Relaxed structures from a DFT study of Li on Al's site in YAl3N4 (Cm)

They can include metastable forms and reference structures, such as a clean host or a free molecule. Learned potentials proposed many of the starting structures, and made any amorphous part.

A periodic cell (Al26LiN36Y9, charge -2), relaxed in DD-RSH-CAM with forces of up to 0.12 eV/Å left:
72
Lattice="0 -9.8123 0 9.1326 0 5.0285 -8.6343 -4.9061 5.0669" pbc="T T T"
N 0.126 -8.193 1.297
N 0.162 -4.907 1.326
N 0.126 -1.622 1.296
Al 1.831 -8.203 2.051
Al 1.859 -4.906 2.086
Al 1.831 -1.609 2.05
Al -1.326 -8.176 2.446
Al -1.326 -1.639 2.446
Al -1.299 -4.908 2.461
N -1.211 -9.813 3.444
N -1.174 -6.54 3.43
N 4.712 -4.909 3.442
N -1.175 -3.274 3.43
N 4.67 -8.16 3.467
N 4.669 -1.657 3.468
N 1.3 -8.201 3.892
N 1.322 -4.904 3.948
N 1.3 -1.607 3.891
N -4.622 -9.812 3.989
N -4.612 -6.545 3.992
N -4.609 -3.267 3.993
N 7.081 -9.812 4.163
Al 0.407 -9.811 4.438
Al 6.336 -4.906 4.447
Al -5.506 -11.455 4.486
Al -5.507 -8.17 4.485
Al 6.293 -8.192 4.49
Al 0.426 -6.571 4.48
Al -5.51 -4.906 4.488
Al 0.427 -3.24 4.478
Al 6.291 -1.619 4.492
Y 3.169 -11.455 5.058
Y -2.693 -9.816 5.066
Y 3.171 -8.174 5.057
Y -2.659 -6.541 5.079
Y 3.232 -4.907 5.058
Y -2.654 -3.28 5.082
N -2.734 -4.912 6.34
N 0.244 -12.88 6.398
N -2.561 -11.439 6.418
N 3.364 -9.814 6.389
N -2.562 -8.191 6.417
N 0.242 -6.743 6.401
N 3.391 -6.542 6.388
N 3.393 -3.274 6.389
N -5.818 -11.452 6.525
N 0.117 -9.812 6.511
N -5.817 -8.173 6.524
N -5.858 -4.906 6.52
N 6.045 -4.907 6.519
N 6.011 -8.156 6.57
N 6.012 -1.656 6.569
Al -0.818 -11.455 7.109
Al 5.066 -9.812 7.144
Al -0.819 -8.17 7.109
Li -0.888 -4.914 7.127
Al 5.072 -6.543 7.159
Al 5.073 -3.27 7.16
Al 1.862 -6.558 7.45
Al 1.862 -3.26 7.45
Al -4.036 -11.457 7.524
Al 1.886 -9.815 7.504
Al -4.036 -8.172 7.525
Al -4.067 -4.909 7.524
N 2.016 -4.909 8.449
N 2.022 -11.447 8.496
N 2.021 -8.183 8.496
N -1.419 -11.452 9.014
N -1.421 -8.169 9.015
Y 0.445 -4.906 10.004
Y 0.509 -11.447 10.081
Y 0.508 -8.182 10.08

A periodic cell (Al26LiN36Y9, charge -1, net moment 1 μB), relaxed in DD-RSH-CAM with forces of up to 0.18 eV/Å left:
72
Lattice="0 -9.8123 0 9.1326 0 5.0285 -8.6343 -4.9061 5.0669" pbc="T T T"
N 0.124 -8.219 1.27
N 0.152 -4.908 1.335
N 0.124 -1.598 1.27
Al 1.835 -8.206 2.041
Al 1.835 -1.609 2.041
Al 1.852 -4.908 2.087
Al -1.316 -8.174 2.449
Al -1.316 -1.639 2.449
Al -1.313 -4.907 2.462
N -1.221 -9.813 3.431
N -1.203 -6.542 3.447
N 4.709 -4.907 3.434
N -1.203 -3.272 3.447
N 4.625 -8.131 3.483
N 4.625 -1.684 3.482
N 1.279 -8.204 3.869
N 1.323 -4.907 3.95
N 1.279 -1.61 3.869
N -4.614 -9.814 3.974
N -4.582 -6.535 4.013
N -4.58 -3.281 4.014
N 6.967 -9.814 4.109
Al 0.396 -9.813 4.417
Al 6.334 -4.908 4.437
Al -5.495 -11.458 4.487
Al -5.495 -8.17 4.487
Al 6.226 -8.105 4.495
Al 0.423 -6.574 4.463
Al -5.513 -4.908 4.488
Al 0.423 -3.242 4.462
Al 6.226 -1.711 4.492
Y 3.122 -11.466 5.074
Y -2.694 -9.814 5.054
Y 3.123 -8.164 5.074
Y -2.644 -6.505 5.141
Y 3.238 -4.909 5.064
Y -2.642 -3.31 5.142
N 0.262 -12.883 6.394
N -2.565 -11.444 6.411
N 3.366 -9.815 6.38
N -2.565 -8.184 6.409
N 0.262 -6.745 6.394
N 3.406 -6.536 6.407
N 3.406 -3.281 6.407
N -5.826 -11.451 6.513
N 0.117 -9.814 6.509
N -5.826 -8.177 6.513
N 6.031 -8.164 6.531
N -5.824 -4.908 6.522
N -2.608 -4.909 6.53
N 6.052 -4.908 6.51
N 6.033 -1.651 6.532
Li -0.685 -4.909 6.998
Al -0.812 -11.45 7.101
Al 5.067 -9.813 7.129
Al -0.812 -8.177 7.1
Al 5.088 -6.535 7.168
Al 5.089 -3.28 7.168
Al -4.06 -11.444 7.511
Al 1.899 -9.814 7.51
Al -4.06 -8.183 7.51
Al 1.878 -6.566 7.46
Al 1.878 -3.249 7.46
Al -4.08 -4.907 7.571
N 2.03 -11.446 8.499
N 2.03 -8.182 8.499
N 1.995 -4.908 8.476
N -1.417 -11.456 9.009
N -1.418 -8.172 9.008
Y 0.406 -4.908 9.975
Y 0.517 -11.443 10.082
Y 0.515 -8.186 10.082
